Computed values

When P2O2Se (space group I4/mmm, no. 139) is calculated with r2SCAN, the min. optical phonon freq. at Γ (imag. as negative) is -454.4 cm^-1.

When AgCu2AsTe4 (space group Pmn21, no. 31) is calculated with MACE-MPA-0 (machine-learned potential), the min. optical phonon freq. at Γ (imag. as negative) is 30.21 cm^-1.

When Bi2S2Se (space group R-3m, no. 166) (uniaxial strain ε = +0.8% along [1-100]) is calculated with rVV10, the min. optical phonon freq. at Γ (imag. as negative) is 41.11 cm^-1.

We ran r2SCAN+D3(BJ) on Y4Sb2S3 (space group P-3m1, no. 164) (lattice fixed to that of Bi4Sb2S3) and found that its min. optical phonon freq. at Γ (imag. as negative) is 34.03 cm^-1.

When B19 MoPt ((010)-plane biaxial strain: -0.8%) is calculated with SevenNet-l3i5 (machine-learned potential), the min. optical phonon freq. at Γ (imag. as negative) is 51.03 cm^-1.

When Mg2STe (space group P3m1, no. 156) (-3% [0001] uniaxial strain, lateral dimensions fixed) is calculated with PET-OMat-S (machine-learned potential), the min. optical phonon freq. at Γ (imag. as negative) is 27.74 cm^-1.

We ran PBEsol on Li2CaSe2 (space group P-3m1, no. 164) and found that its min. optical phonon freq. at Γ (imag. as negative) is 104.0 cm^-1, its mean electronic dielectric constant ε∞ is 5.093, its orientationally averaged refractive index in the long-wavelength limit is 2.257 and its birefringence Δn (ne − no) is -0.012.

We ran PBEsol on Mg3RhGa2 (space group Immm, no. 71) (+2% [100] uniaxial strain, lateral dimensions fixed) and found that its min. optical phonon freq. at Γ (imag. as negative) is 78.34 cm^-1.

We ran PET-OMat-S (machine-learned potential) on Hg2Cd3S4Se (space group R3m, no. 160) (under biaxial strain of +3% in the (0001) plane, other dimensions fixed) and found that its min. optical phonon freq. at Γ (imag. as negative) is 23.13 cm^-1.

We ran LDA on SrAg2PbCl6 (space group R-3, no. 148) and found that its min. optical phonon freq. at Γ (imag. as negative) is 23.89 cm^-1.

When PbRhCl6 (space group R-3m, no. 166) is calculated with SevenNet-l3i5 (machine-learned potential) (remark: doubtful: it relaxed to a cell whose proportions differ from the given one's by over 8%), the min. optical phonon freq. at Γ (imag. as negative) is -38.26 cm^-1.

When Na2In2SeTe3 (space group C2, no. 5) is calculated with PBEsol, the min. optical phonon freq. at Γ (imag. as negative) is 28.33 cm^-1.

We ran vdW-DF-cx on K4ZnSb2 (space group R-3m) and found that its min. optical phonon freq. at Γ (imag. as negative) is 21.61 cm^-1.

When Na2HgSiS4 (space group I-42m, no. 121) (uniaxial strain ε = -4.5% along [110]) is calculated with optPBE-vdW, the min. optical phonon freq. at Γ (imag. as negative) is 32.90 cm^-1.

When VRuPtAu (space group Pmmm, no. 47) (under biaxial strain of +3% in the (100) plane, other dimensions fixed) is calculated with MACE-MPA-0 (machine-learned potential), the min. optical phonon freq. at Γ (imag. as negative) is -75.93 cm^-1.

When RhCu2Al4 (space group Cmmm) is calculated with PET-OMat-S (machine-learned potential), the min. optical phonon freq. at Γ (imag. as negative) is 96.75 cm^-1.

When LiO (space group C2/m, no. 12) (at p = 1.5 GPa) is calculated with PBEsol, the min. optical phonon freq. at Γ (imag. as negative) is 204.0 cm^-1, the isotropic average of the lattice thermal conductivity tensor at 300 K is 12.94 W m-1 K-1 and the average κL at 300 K (isotopically pure) is 13.05 W m-1 K-1.

We ran CHGNet 0.3.0+D3(BJ) (machine-learned potential) on KSc2FeO6 (space group R-3) and found that its min. optical phonon freq. at Γ (imag. as negative) is 39.47 cm^-1.

We ran PBEsol on Ta2V4C3N3 (space group P3m1, no. 156) and found that its min. optical phonon freq. at Γ (imag. as negative) is 65.36 cm^-1, its phonon-limited basal-plane resistivity at 300 K is 41.34 μΩ-cm, its ρph(300 K) along c is 78.16 μΩ-cm, its λep is 0.629 and its electron MFP at 300 K is 2.556 nm.

We ran r2SCAN on Sr4CaTe5 (space group I4/mmm, no. 139) and found that its min. optical phonon freq. at Γ (imag. as negative) is 32.77 cm^-1.

When ZnCd2Al2S6 (space group P1, no. 1) is calculated with PBEsol, the min. optical phonon freq. at Γ (imag. as negative) is 50.95 cm^-1, the mean electronic dielectric constant ε∞ is 5.447 and the orientationally averaged refractive index in the long-wavelength limit is 2.334.

We ran PBEsol on MgPd5 (space group Cmmm, no. 65) ((001)-plane biaxial strain: +2.4%) and found that its min. optical phonon freq. at Γ (imag. as negative) is 110.3 cm^-1.

When Ta2HfC2Si (space group I4mm, no. 107) is calculated with PET-MAD-S 1.6 (machine-learned potential), the min. optical phonon freq. at Γ (imag. as negative) is 81.48 cm^-1.

When purple plague (AuAl2) ((001)-plane biaxial strain: -1.2%) is calculated with EAM (force field), the min. optical phonon freq. at Γ (imag. as negative) is 158.0 cm^-1.